Calculated properties

Pt2MnAl in I4/mmm; r2SCAN, from the optical spectrum; plasma frequency of the Drude term 5.06 eV
Y5Cu2Te2 in Cmce; r2SCAN+rVV10, from the optical spectrum; plasma frequency of the Drude term 1.46 eV
Sc2TiN3 in P-3m1; r2SCAN, from the optical spectrum; plasma frequency of the Drude term 4.39 eV
Dy6Ni2Si in Immm; r2SCAN, from the optical spectrum; plasma frequency of the Drude term 2.08 eV
PrCr2Si2C in P4/mmm; r2SCAN, from the optical spectrum; plasma frequency of the Drude term 2.33 eV
Sr3PtZn3 in Imm2; r2SCAN, from the optical spectrum; plasma frequency of the Drude term 4.08 eV
Zr5GeSb3 in P6_3/mcm; r2SCAN, from the optical spectrum; plasma frequency of the Drude term 2.76 eV
Pt4BeZn3 in P4/mmm; r2SCAN, from the optical spectrum; plasma frequency of the Drude term 7.09 eV
hP12-tungsten diboride in P6_3/mmc; r2SCAN, from the optical spectrum; plasma frequency of the Drude term 5.73 eV
Ca3Pd2Ga2 in Pbcm; r2SCAN, from the optical spectrum; plasma frequency of the Drude term 2.29 eV
bilayer perovskite Sr3Rh2O7; r2SCAN, from the optical spectrum; plasma frequency of the Drude term 1.37 eV
Ru3Sn7 in Im-3m; r2SCAN, from the optical spectrum; plasma frequency of the Drude term 2.79 eV
TaAl5 in P6_322; r2SCAN, from the optical spectrum; plasma frequency of the Drude term 3.87 eV
Sc4CoNi2 in I4/mmm; r2SCAN, from the optical spectrum; plasma frequency of the Drude term 3.98 eV
Nd4ZnTe3 in Pm-3m; r2SCAN+rVV10, from the optical spectrum; plasma frequency of the Drude term 2.61 eV
Na3Cd11 in Immm, wavelength: 950, thickness: 10; r2SCAN+rVV10, from the optical spectrum; plasma frequency of the Drude term 5.27 eV